Simulation summary

Within DFT-r2SCAN, ordered InAs0.8Sb0.2(100) surface (space group I-4m2) (8.8 Å film) is found to have a CBM depth below vacuum of 3.94 eV.
Within DFT-PBE, CaSeO3(110) surface (space group Pnma) (7.8 Å film) is found to have an ionization potential (IP) of 6.07 eV.
vacancy-ordered double perovskite Cs2PtBr6(110) surface (3.9 Å film) was studied in DFT-PBE, where its ionization potential (IP) equals 6.19 eV.
ZrNbB4 (space group Immm) was studied in DFT-PBE, where its electronic DOS in a window of about ±0.4 eV centered on the Fermi energy equals 0.252 states/eV per atom and its E_mix (ref. ZrB2 and NbB2, both P6/mmm) equals -0.775 meV atom⁻¹.
The (110) surface of MgCuSn (space group F-43m) (10.9 Å film) was studied in DFT-PBEsol, where its specific surface energy equals 1.00 J m-2.
Within DFT-r2SCAN, AlInGa6Sb6As2 (space group Imm2) is found to have an E_mix (ref. InGa3Sb3As and AlGa3Sb3As, both Amm2) of 1.241 meV atom⁻¹.
A neutral Si_Ni center (site 2 of 4) in platinum nickel silicide Pt3Ni5Si8 (space group Cm) (32-atom cell, from the pure elements) was studied in SevenNet-l3i5 (machine-learned potential), where its formation energy E_f equals 1.88 eV.
ordered ZnS0.8Se0.2 (space group Imm2) was studied in DFT-PBEsol, where its enthalpy of formation equals -0.79 eV per atom.